1. zinc-blende GaAs [F-43m], Br on As's site, charge +2: DFT (PBEsol) distance from Br to Ga (the 4 nearest Ga) 2.77 Å, stretching force constant between Br and Ga (the 4 nearest Ga) 0.4 eV/Å²